Computed values

Mg5HgSi [P4/mmm]; r2SCAN; magnetization M: 0.0 μ_B/atom
orthorhombic VF3 [Cmcm, orthorhombic]; r2SCAN (remark: the magnetic order is undecided); magnetization M: 0.5 μ_B/atom
VSi2O6 [C2/c]; r2SCAN+U (remark: the magnetic order is undecided); magnetization M: 0.1 μ_B/atom
W2TeS3 [R3m]; r2SCAN+rVV10; magnetization M: 0.0 μ_B/atom